Computed values

[r2SCAN+D3(BJ)-ATM] SrYSe2F (space group P4/nmm): volume = 24.0 Å³ per atom
[DFT (r2SCAN)] Sc2FeAl4Ge2 (space group I4/mmm): volume = 16.9 Å³ per atom